crystal	symmetry	theory	average atomic basin volume of calcium from Bader analysis [Å³]	average atomic basin volume of tin from Bader analysis [Å³]	average atomic basin volume of phosphorus from Bader analysis [Å³]
hexagonal Ca6Sn2P	P-62m, #189	r²SCAN	17.2	59.3	46.0